DFT results

cubic tetracobalt nitride [No. 221] / r²SCAN / density: 8.16 g/cm³ / energy above competing phases: 94 meV/atom / cohesive energy: 4.65 eV/atom / states at Fermi level: 0.98 per eV per atom
cubic Os<sub>3</sub>Rh [No. 221] / GGA-PBE / density: 19.69 g/cm³ / energy above competing phases: 114 meV/atom / cohesive energy: 7.63 eV/atom / states at Fermi level: 0.61 per eV per atom
Li2TiGeO5 [P4/nmm] / r²SCAN+rVV10 / net moment: 0.00 μB per atom
Ba2(ClO4)Cl3 [Pmn21] / r²SCAN / energy of formation: -1.75 eV per atom
HgPtF6 [R-3, #148] / HSE / calculated band gap: 3.96 eV
rhombohedral Ba<sub>3</sub>Bi<sub>2</sub>O<sub>6</sub> [No. 148] / GGA-PBE / volume: 21.6 Å³ per atom
LiAlB14 [Imma] / r²SCAN / density: 2.51 g/cm³ / energy above competing phases: -85 meV/atom / cohesive energy: 5.93 eV/atom [measured: density 2.46 g/cm³ (orthorhombic, 300 K)]
rhombohedral ScSn<sub>2</sub>NbO<sub>6</sub> [No. 160] / GGA-PBEsol / density: 5.75 g/cm³
monoclinic LaBe<sub>2</sub>H<sub>7</sub> [No. 4] / r²SCAN / energy of formation: -0.30 eV per atom
rhombohedral Ba<sub>2</sub>TiPoO<sub>6</sub> [No. 148] / r²SCANh / calculated least direct gap: 3.16 eV / density: 7.11 g/cm³ / energy above competing phases: 18 meV/atom
cubic Cs<sub>2</sub>TlCrCl<sub>6</sub> [No. 225] / GGA-PBE / volume: 32.4 Å³ per atom
Ba2CoTaO6 [C2/c] / r²SCAN+U / volume: 13.3 Å³ per atom